Simulation summary

Compound & Symmetry & Method & Remark & ΔE$_f$ [eV atom⁻¹] \\
\hline
ordered AlSeBr$_{0.25}$Cl$_{0.25}$I$_{0.5}$ & P1, No. 1 & vdW-DF2 & - & -1.14 \\
PtAuBi$_2$ & P-3m1, No. 164 & rMS-RPBEl & - & -0.20 \\
NaCaYF$_6$ & P3, No. 143 & r2SCAN+rVV10 & doubtful: it includes the strain energy of another functional's geometry & -4.17 \\
Mn$_2$Fe$_3$Pt$_2$Ni & Pmm2, No. 25 & SevenNet-l3i5 (machine-learned potential) & not the ground state & -0.10 \\
Sc$_5$In$_3$ & Cmmm, No. 65 & r2SCAN-L & doubtful: it includes the strain energy of another functional's geometry & -0.35 \\
ordered Cd$_{0.25}$Zn$_{0.75}$Se$_{0.25}$Te$_{0.75}$ & Amm2, No. 38 & PET-OMat-S (machine-learned potential) & - & -0.48 \\
SrAu$_4$As$_4$ & I4/m, No. 87 & SOGGA & doubtful: it includes the strain energy of another functional's geometry & -0.22 \\
Cu$_2$CdCl$_4$ & I-42m, No. 121 & MACE-MPA-0 (machine-learned potential) & - & -0.79 \\
SrCaIrRh3 & R3m & PET-MAD-S 1.6 (machine-learned potential) & - & -0.38 \\
MgAl$_2$SnO$_6$ & P-3m1, No. 164 & RPA@r2SCAN & - & -2.71 \\
TiV$_4$Cr & F-43m, No. 216 & PET-OMat-S (machine-learned potential) & - & 0.14 \\
zinc blende CaAs & - & DFT (PBEsol) & - & -0.19 \\